Simulation summary

Task: estimate the DFT-HSE06 result for Re substituting for In in cubic InN (1 in 16) (remark: doubtful: it includes the strain energy of another functional's geometry).
Answer: substitution energy E_sub 2.47 eV

Task: estimate the DFT-PBEsol result for Pb substituting for Ag in Ba2SrAg6 (#191) (8.33% Pb).
Answer: near-Fermi-level density of states (DOS, window half-width ≈ 0.4 eV) 0.491 states/eV per atom

Task: estimate the r2SCAN+rVV10 result for the (110) V5CoPt4 surface (#123) (3.8 Å film).
Answer: near-Fermi-level density of states (DOS, window half-width ≈ 0.2 eV) 1.231 states/eV per atom

Q: What does PET-MAD-S 1.6 (machine-learned potential) give for the (100) Sr2Ag2In surface (#15) (15.4 Å film)?
A: The specific surface energy is 0.60 J/m².

Q: What does PET-MAD-S 1.6 (machine-learned potential) give for Mg3ZnCd2Se3Te3 (#8)?
A: The V/N is 29.7 Å^3/atom.

Q: What does DFT-HSE06 give for a neutral vacancy on the Ta sublattice (site 1 of 2) in TiTaNbC3 (#156) (48-atom cell, from the pure elements) (remark: doubtful: it includes the strain energy of another functional's geometry)?
A: The E_f is 6.18 eV.

Task: estimate the DFT-PBEsol result for the (110) Fe5CoNi4 surface (#83) (7.9 Å film).
Answer: magnetic moment 1.78 μ_B/atom

Q: What does SevenNet-0 (machine-learned potential) give for Ba6NO3F2 (#12)?
A: The ΔEf is -2.34 eV per atom.

Task: estimate the DFT-PBEsol result for Pd substituting for Ag in Ba4AgZn (#123) (25% Pd).
Answer: near-Fermi-level density of states (DOS, window half-width ≈ 0.4 eV) 0.992 states/eV per atom

Task: estimate the DFT-HSE06 result for the (100) Y2InSn2 surface (#127) (3.9 Å film) (remark: doubtful: it includes the strain energy of another functional's geometry).
Answer: specific surface energy 0.96 J/m²

Task: estimate the DFT-HSE06 result for the (110) HfTiNbSn surface (#99) (12.3 Å film).
Answer: near-Fermi-level density of states (DOS, window half-width ≈ 0.2 eV) 0.657 states/eV per atom

Task: estimate the PBEsol+U result for Ca substituting for In in wolframite-type InVO4 (P2/c) (1 in 4).
Answer: calculated largest energy gap near the Fermi level 1.936 eV and calculated highest occupied to lowest unoccupied eigenvalue gap 0.000 eV

Task: estimate the DFT-r2SCAN result for neutral antisite Ga on the Mg sublattice in MgPd2Ga (#225) (32-atom cell).
Answer: near-Fermi-level density of states (DOS, window half-width ≈ 0.4 eV) 0.366 states/eV per atom

Task: estimate the DFT-r2SCAN result for the (010) Na2TlAs surface (#11) (4.5 Å film).
Answer: EA 2.08 eV

Task: estimate the DFT-HSE06 result for the (110) MnCoGa surface (#107) (4.2 Å film).
Answer: magnetic moment 1.81 μ_B/atom

Q: What does r2SCAN+SOC give for Ir5Pt (#123)?
A: The near-Fermi-level density of states (DOS, window half-width ≈ 0.2 eV) is 0.977 states/eV per atom.

Q: What does HISS give for the (101) surface of CuGa2Te4 (I-42m) (10.3 Å film)?
A: The vacuum work function is 5.75 eV.

Task: estimate the vdW-DF2 result for a (100)-cut slab of AuCu2In4 (about 11 Å thick (on the ordered crystal's own axes), with Ag for the outermost In).
Answer: vacuum work function 4.52 eV

Task: estimate the DFT-HSE06 result for the (100) Pd2SeS3 surface (#4) (17.3 Å film).
Answer: calculated Eg^dir 1.611 eV

Q: What does PBEsol+DMFT give for YRh2Sn (#139)?
A: The calculated band gap is 0.00 eV.

Q: What does DFT-PBEsol give for a (100)-cut slab of TiFePt2 (about 8 Å thick ({110} on the underlying tetragonal axes), with Mn for the outermost Fe) (remark: doubtful)?
A: The near-Fermi-level density of states (DOS, window half-width ≈ 0.2 eV) is 0.785 states/eV per atom, the spin polarization P close to the Fermi level is -32.22 % and the maximum site-projected spin moment is 4.064 μ_B.

Q: What does PET-MAD-S 1.6 (machine-learned potential) give for TaWSi (#46)?
A: The V/N is 15.1 Å^3/atom.

Task: estimate the DFT-PBEsol result for Sc substituting for Ti in Ti3Ir2In3 (P-62m) (1 in 9).
Answer: near-Fermi-level density of states (DOS, window half-width ≈ 0.4 eV) 0.514 states/eV per atom

Q: What does DFT-r2SCAN give for In substituting for Hg (9-fold site) in Ca5Hg3 (#69) (1 in 12)?
A: The a is 11.40 angstrom, the lattice parameter b is 11.54 angstrom, the c-axis lattice parameter is 15.05 angstrom, the average of the 9 shortest interatomic distances from the doping site is 3.229 angstrom and the atomic volume change ΔΩ/Ω0 is 0.646 %.